First-principles data

In5ON4 [P-3m1, No. 164]
functional: r2SCAN, with independent particles
film extinction coefficient at 193 nm: 1.21
refractive index n of the film at 193 nm: 1.97

SrGa2N2 [R-3m, No. 166]
functional: r2SCAN with the gap of HSE06, with independent particles
film extinction coefficient at 193 nm: 1.76
refractive index n of the film at 193 nm: 2.41

Pt6AlSn [Fm-3m, No. 225]
functional: r2SCAN, with independent particles
film extinction coefficient at 193 nm: 1.70
refractive index n of the film at 193 nm: 2.07

ReB3 [P-6m2, No. 187]
functional: r2SCAN, with independent particles
film extinction coefficient at 193 nm: 1.67
refractive index n of the film at 193 nm: 2.26
film thickness required to reach an optical density of 3 at 193 nm: 62 nm

Na2VTe2 [R-3m]
functional: r2SCAN with the gap of HSE06, with independent particles
film extinction coefficient at 193 nm: 1.63
refractive index n of the film at 193 nm: 2.11

Sr2LaAl2NbO9 [P-3m1, No. 164]
functional: r2SCAN with the gap of HSE06, with independent particles
film extinction coefficient at 193 nm: 1.12
refractive index n of the film at 193 nm: 2.22

SrOsIrSi2 [I-4m2, No. 119]
functional: r2SCAN, with independent particles
film extinction coefficient at 193 nm: 1.80
refractive index n of the film at 193 nm: 2.00
film thickness required to reach an optical density of 3 at 193 nm: 59 nm

NiNbSbO6 [P4_2nm, No. 102]
functional: r2SCAN+U with the gap of HSE06, with independent particles
film extinction coefficient at 193 nm: 1.30
refractive index n of the film at 193 nm: 2.11

Hg3As2S6 [P-3, No. 147]
functional: r2SCAN+rVV10 with the gap of HSE06, with independent particles
film extinction coefficient at 193 nm: 1.91
refractive index n of the film at 193 nm: 2.29

Hf2RhIr [Fm-3m]
functional: r2SCAN, with independent particles
film extinction coefficient at 193 nm: 2.24
refractive index n of the film at 193 nm: 2.30
film thickness required to reach an optical density of 3 at 193 nm: 46 nm

Ba5Nb4O15 [P-3m1, No. 164]
functional: r2SCAN with the gap of HSE06, with independent particles
film extinction coefficient at 193 nm: 1.24
refractive index n of the film at 193 nm: 2.68

Ge2Sb2S7 [Fdd2, No. 43]
functional: r2SCAN with the gap of HSE06, with independent particles
film extinction coefficient at 193 nm: 1.32
refractive index n of the film at 193 nm: 2.30

ordered GaTiTa0.75Nb0.25O6 [Pm, No. 6]
functional: r2SCAN with the gap of HSE06, with independent particles
film extinction coefficient at 193 nm: 1.11
refractive index n of the film at 193 nm: 2.31

AuBr [P42/ncm]
functional: r2SCAN with the gap of HSE06, with independent particles
film extinction coefficient at 193 nm: 1.40
refractive index n of the film at 193 nm: 1.79

PaAu2Sn [P6_3/mmc, No. 194]
functional: r2SCAN, with independent particles
film extinction coefficient at 193 nm: 2.12
refractive index n of the film at 193 nm: 1.56
film thickness required to reach an optical density of 3 at 193 nm: 51 nm

La4O4Se3 [Amm2, No. 38]
functional: r2SCAN+rVV10 with the gap of HSE06, with independent particles
film extinction coefficient at 193 nm: 1.20
refractive index n of the film at 193 nm: 2.45

Mg19Zn8N18 [R3m]
functional: r2SCAN with the gap of HSE06, with independent particles
film extinction coefficient at 193 nm: 1.41
refractive index n of the film at 193 nm: 2.24

Bi3PdGe2Sb3O18 [P312, No. 149]
functional: r2SCAN+rVV10 with the gap of HSE06, with independent particles
film extinction coefficient at 193 nm: 1.14
refractive index n of the film at 193 nm: 2.28

ordered Ga0.5Al1.5S3 [P1, No. 1]
functional: r2SCAN with the gap of HSE06, with independent particles
film extinction coefficient at 193 nm: 1.19
refractive index n of the film at 193 nm: 2.97

CaAgI3 [C2/c, No. 15]
functional: r2SCAN with the gap of HSE06, with independent particles
film extinction coefficient at 193 nm: 1.12
refractive index n of the film at 193 nm: 2.25

Ni3Sc12N12H2 [Immm, No. 71]
functional: r2SCAN, with independent particles
film extinction coefficient at 193 nm: 1.53
refractive index n of the film at 193 nm: 2.23

SrMg2N2 [P-3m1]
functional: r2SCAN with the gap of HSE06, with independent particles
film extinction coefficient at 193 nm: 1.28
refractive index n of the film at 193 nm: 2.29

Ta5Sn2Ge [I4/mcm]
functional: r2SCAN, with independent particles
film extinction coefficient at 193 nm: 2.15
refractive index n of the film at 193 nm: 2.29
film thickness required to reach an optical density of 3 at 193 nm: 48 nm

LiBa2ReN4 [P21/m]
functional: r2SCAN with the gap of HSE06, with independent particles
film extinction coefficient at 193 nm: 1.04
refractive index n of the film at 193 nm: 2.28

Nd2Cd5S8 [P2/m, No. 10]
functional: r2SCAN with the gap of HSE06, with independent particles
film extinction coefficient at 193 nm: 1.37
refractive index n of the film at 193 nm: 2.46

CaBi2O4 [P1, No. 1]
functional: r2SCAN with the gap of HSE06, with independent particles
film extinction coefficient at 193 nm: 1.25
refractive index n of the film at 193 nm: 2.24

beta-MnSe
functional: r2SCAN with the gap of HSE06, with independent particles
film extinction coefficient at 193 nm: 1.02
refractive index n of the film at 193 nm: 2.04

Mg8TiSn7N16 [R-3m, No. 166]
functional: r2SCAN with the gap of HSE06, with independent particles
film extinction coefficient at 193 nm: 1.02
refractive index n of the film at 193 nm: 3.05

Hf2Bi [I4/mmm, No. 139]
functional: r2SCAN, with independent particles
film extinction coefficient at 193 nm: 2.59
refractive index n of the film at 193 nm: 1.75
film thickness required to reach an optical density of 3 at 193 nm: 41 nm

GaMoO2 [P2/c, No. 13]
functional: r2SCAN, with independent particles
film extinction coefficient at 193 nm: 0.97
refractive index n of the film at 193 nm: 2.27
film thickness required to reach an optical density of 3 at 193 nm: 107 nm

Li2SnSe2Cl2 [R-3m]
functional: r2SCAN with the gap of HSE06, with independent particles
film extinction coefficient at 193 nm: 1.28
refractive index n of the film at 193 nm: 2.03

ordered Ga0.5Al1.5O3 [P-1, No. 2]
functional: r2SCAN with the gap of HSE06, with independent particles
film extinction coefficient at 193 nm: 0.08
refractive index n of the film at 193 nm: 1.99